Calculated properties

low-density a-InGaZnO4 model with ρ = 5.24 g·cm⁻³, O atom (bonded to 1 In and 2 Ga at 1.86 to 2.25 Å), defect-free, melt-quenched sample 6; r2SCAN with semicore states (remark: such values missed their lab check; a learned potential made the glass); ¹⁷O quadrupolar coupling constant C_Q: 5.73 MHz